Computed values

r²SCAN+D3(BJ) gives monoclinic BiSb3O6 (Pc) (remark: doubtful: it includes the strain energy of another functional's geometry) an energy of mixing from Bi2O3 and Sb2O3 in the Pccn structure of -6.587 meV/atom.